{"compound": "BiPtS3", "space_group": "P3", "method": "r²SCAN+rVV10", "density [g/cm³]": 7.34, "energy above competing phases [meV/atom]": 63, "cohesive energy [eV/atom]": 3.98, "states at Fermi level [per eV per atom]": 0.07}
{"compound": "Mg2HfV2O6", "space_group": "Pnma", "method": "r²SCAN+U", "density [g/cm³]": 5.96, "energy above competing phases [meV/atom]": 74}
{"compound": "indium tungsten oxide In2WO7", "space_group": "I4/m, #87", "method": "r²SCAN+rVV10", "net moment [μB/atom]": 0.00}
{"compound": "Sc-W compound Sc2W", "space_group": "P4/nmm, #129", "method": "DFT (r2SCAN)", "remark": "the magnetic order is undecided", "net moment [μB/atom]": 0.57}